Calculated properties

Formula & Symmetry & Method & Remark & Result \\
\hline
PbEuF7 & P21 & DFT (r2SCAN) & - & average volume per atom 16 Å³/atom \\
La5AgAl2 & I4/mcm & DFT (r2SCAN) & - & average volume per atom 31 Å³/atom \\
Ca2PuTiN4 & P2/m & DFT (r2SCAN) & - & worst-axis resistivity scaling figure of merit ρ0 × λ 582 ×10⁻¹⁶ Ω m²; spin polarisation of the current 80 % \\
Sc3Cu2In4 & C2/m & DFT (r2SCAN) & - & Fermi-level DOS projected onto Sc 3d orbitals (per eV per Sc atom) 0.92; Fermi-level DOS projected onto Cu 3d orbitals (per eV per Cu atom) 0.12; Fermi-level DOS projected onto In 5s orbitals (per eV per In atom) 0.023; Fermi-level DOS projected onto In 5p orbitals (per eV per In atom) 0.31 \\
Tl3Ce2BiSe6 & C2/m & r2SCAN+rVV10 & - & magnitude of the spin contribution to the cerium magnetic moment in the presence of SOC 1.00 μ_B \\
Pd6AlBi & P4/mmm & DFT (r2SCAN) & metallic, and in good metals electrons carry most of the heat & bulk/shear modulus ratio 2.99; vl 4.50 km s⁻¹; transverse wave speed cT 2.16 km s⁻¹; mean acoustic wave velocity 2.43 km s⁻¹; characteristic Debye temperature Θ 288 K; minimum lattice contribution to the thermal conductivity 0.78 W m-1 K-1 \\
AgCu4(AsO4)3 & C2/c & r2SCAN+U & - & calculated direct band gap 1.52 eV \\
ScNbRh2Bi2 & Pmn21 & DFT (r2SCAN) & - & average Bader volume of Sc 11.9 Å³; average Bader volume of Nb 16.2 Å³; average Bader volume of Rh 22.2 Å³; average Bader volume of Bi 27.4 Å³ \\